First-principles data

A neutral missing Ga atom (next to 6 Ga, 4 Hf and 2 Mo) in Hf2MoGa5 [I4/mmm] (32-atom cell, μ_i = μ_i(pure element)) was studied in r2SCAN+SOC (remark: doubtful: it includes the strain energy of another functional's geometry), where its formation energy equals 1.5 eV.
Within DFT-r2SCAN, Ge2Sb2Se5 [Cm] is found to have a calculated density of 5.420 g/cc, a ⟨d_NN⟩ of 2.621 angstrom, a lattice parameter a of 12.74 angstrom, a b lattice parameter of 5.706 angstrom, a unit-cell edge length c of 8.974 angstrom and an angle β between the conventional lattice vectors a and c of 132.6 deg.
Si at the As position (site 1 of 4) in In5AlN2As4 [P3m1] (1-in-12 replacement) was studied in DFT-HSE06, where its energy of substitution equals 1.7 eV.
Ti2MoP2 [P4/mbm] was studied in DFT (LDA), where its ΔE_f equals -1.1 eV atom⁻¹.
A neutral Ge vacancy (3-fold site) in a sheet of Ge2O3 (30-atom cell) was studied in GAM (remark: doubtful), where its E_vac − E_VBM equals 6.2 eV.
The (0 0 1) face of MgRh2Si [Cmcm] (thickness t = 17.5 Å) was studied in HISS, where its theoretical band gap E_g equals 0.0 eV.
Within AM05, Sr4Ag3AuBi4 [P-43m] is found to have a bulk elastic modulus of 44 GPa.
Y4Hf2As5P [Cm] was studied in DFT-r2SCAN, where its DOS within ~0.4 eV of E_F equals 0.265 states/eV per atom.